First-principles data

Crystal, Space group, Method, Result
NaAgSe, P4/nmm, PET-OMat-S (machine-learned potential), bulk modulus 35 GPa
Ge2N2O, Cmc21, HSE06 hybrid DFT, computed band gap 4.10 eV